cubic BP, $\mathrm{F_{P}}$
functional: r2SCAN meta-GGA
distance from the F atom to its nearest neighbour, B (charge -1): 1.42 Å
displacement of the F atom from the lattice site (charge -1): 0.61 Å